{"compound": "HCl adsorbed on a freestanding MoS2 monolayer with one S vacancy per 16 top-layer S sites", "system": "not dissociated, surface concentration 0.72E14 cm-2", "method": "RPA@PBEsol//r2SCAN+rVV10", "remark": "not checked against measurements", "adsorption energy (negative if bound) [eV]": -0.15}
{"compound": "Hf(NEtMe)4 adsorbed on bare monoclinic HfO2(-111)", "system": "coverage 0.76 per nm², intact", "method": "ωB97M-V//r2SCAN+rVV10", "remark": "not checked against measurements", "adsorption energy (negative if bound) [eV]": -4.17}
{"compound": "Ir(acac)(CO)2 adsorbed on the Ir(211) surface", "system": "acac: acetylacetonate", "method": "r2SCAN+rVV10//rev-vdW-DF2", "remark": "the same calculation in rev-vdW-DF2 missed its lab check", "adsorption energy (negative if bound) [eV]": -5.10, "formation energy (against Ir(s), CH4(g), H2O(g) and H2(g)) [eV]": 5.91}
{"compound": "Si2H6 adsorbed on Si-terminated NiSi2(111) precovered with 3.3 acac per nm²", "system": "1.54 nm² cell, acac: acetylacetonate", "method": "rev-vdW-DF2", "remark": "this method missed its lab check on clean surfaces", "adsorption energy (negative if bound) [eV]": -0.30}
{"compound": "adsorbed B2H6 on TMS-capped α-cristobalite SiO2(101), 2.4 O-TMS/nm² and 2.4 OH/nm²", "system": "not dissociated, surface concentration 0.61E14 cm-2", "method": "r2SCAN+rVV10", "remark": "not checked against measurements; one of several forms of this termination", "adsorption energy (negative if bound) [eV]": -0.32}
{"compound": "Sn(NMe2)4 adsorbed on AlN(0001), with NH2 on three in four of the top Al atoms and NH3 on the rest", "system": "coverage 1.00 per nm², intact", "method": "RPBE-D3//r2SCAN+rVV10", "remark": "not checked against measurements; the slab has an unscreened polarization field", "adsorption energy (negative if bound) [eV]": -0.72}
{"compound": "SiCl3N(CH3)2* on Si-terminated CoSi2(111)", "method": "optB88-vdW//rev-vdW-DF2", "remark": "the same calculation in rev-vdW-DF2 missed its lab check", "adsorption energy (negative if bound) [eV]": -0.77, "formation energy (against CH4(g), NH3(g), SiH4(g), HCl(g) and H2(g)) [eV]": -1.99}
{"compound": "MoCl5 on clean Ge(100)-p(2×2) with buckled dimers", "system": "not dissociated, surface concentration 0.78E14 cm-2", "method": "ωB97M-V//r2SCAN+rVV10", "remark": "the same calculation in r2SCAN+rVV10 missed its lab check", "adsorption energy (negative if bound) [eV]": -4.19}
{"compound": "CO adsorbed on bare α-MoO3(010)", "system": "coverage 0.77 per nm², intact", "method": "HSE06-D3//r2SCAN+rVV10", "remark": "electrons probably enter the slab's conduction band, so it's sensitive to the cell and method; at best metastable, as a reacted form is lower in r2SCAN+rVV10; a bond of the surface opens", "adsorption energy (negative if bound) [eV]": -0.12}
{"compound": "SiF2 adsorbed on CsCl-type RuSi(110) with Ru/Si termination", "method": "r2SCAN+rVV10//rev-vdW-DF2", "remark": "the same calculation in rev-vdW-DF2 missed its lab check", "adsorption energy (negative if bound) [eV]": -2.74, "formation energy (against HF(g), SiH4(g) and H2(g)) [eV]": -3.59}
{"compound": "TiCl4 adsorbed on GaN(0001), with H on three in four of the top Ga atoms", "system": "not dissociated, surface concentration 0.95E14 cm-2", "method": "rev-vdW-DF2//r2SCAN+rVV10", "remark": "not checked against measurements; the slab has an unscreened polarization field; a bond of the surface opens", "adsorption energy (negative if bound) [eV]": -1.57}
{"compound": "CH4_ads on molybdenum (110)", "method": "RPBE//rev-vdW-DF2", "remark": "the same calculation in rev-vdW-DF2 missed its lab check", "adsorption energy (negative if bound) [eV]": 0.08}
{"compound": "BH3 adsorbed on Ru(0001) already carrying 11.8 F adatoms per square nanometre", "system": "surface cell area 1.02 nm²", "method": "RPBE//rev-vdW-DF2", "remark": "the same calculation in rev-vdW-DF2 missed its lab check on clean surfaces", "adsorption energy (negative if bound) [eV]": -0.51, "change in adsorption energy from the clean surface (positive if weaker) [eV]": 1.86}
{"compound": "Hf(MeCp)2Me(OMe) adsorbed on bare Co(0001)", "system": "not dissociated, surface concentration 0.68E14 cm-2", "method": "vdW-DF2", "remark": "the same calculation in r2SCAN+rVV10 missed its lab check; at best metastable, as a reacted form is lower in r2SCAN+rVV10", "adsorption energy (negative if bound) [eV]": -0.78}
{"compound": "NO adsorbed on Si-terminated C49-TiSi2(021) (axes a < c < b)", "method": "optB88-vdW//rev-vdW-DF2", "remark": "the same calculation in rev-vdW-DF2 missed its lab check; the surface itself rearranges", "adsorption energy (negative if bound) [eV]": -2.81, "formation energy (against NH3(g), H2O(g) and H2(g)) [eV]": 1.29}
{"compound": "SiHI3 adsorbed on Co/Si-terminated CoSi(100)", "method": "rev-vdW-DF2", "remark": "this method missed its lab check; an adsorbate has partly split; some starts fell apart, so it may be short-lived", "adsorption energy (negative if bound) [eV]": -2.85, "formation energy (against HI(g), SiH4(g) and H2(g)) [eV]": -4.86}